r2SCAN+D3(BJ) run on PdS8SrV2 [P-3, No. 147] finished: mean electron mass = 0.71 m_e